{"compound": "cubic La₃Co₈ intermetallic", "space_group": "Im3̄m, #229", "method": "r²SCAN", "E_form [eV/atom]": 0.05}